Simulation summary

[HSE] α-GaN, sodium substitutional on gallium, charge +1, spin 3/2, about C3v symmetry, nucleus: N with 3 Ga at 1.94 to 1.96 Å and 1 Na at 2.23 Å, with the most spin, mean of 3 alike: ¹⁴N principal hyperfine coupling constant (smallest in magnitude) = -3.41 MHz, intermediate-magnitude principal value of the ¹⁴N hyperfine tensor = -3.43 MHz, largest-magnitude principal value of the ¹⁴N hyperfine tensor = 31.8 MHz, core spin-polarisation contribution to the ¹⁴N Fermi contact term = -12.0 MHz
[detailed balance with unit sticking on r2SCAN+rVV10//rev-vdW-DF2] SiH4 adsorbed on Si-terminated hexagonal MoSi2(10-11) (remark: the same calculation in rev-vdW-DF2 missed its lab check on binding energies): log10 of the thermal desorption rate constant k_des in s⁻¹ at 200 °C = 11.5, log10 of the thermal desorption rate constant k_des in s⁻¹ at 300 °C = 11.7, log10 of the thermal desorption rate constant k_des in s⁻¹ at 400 °C = 11.8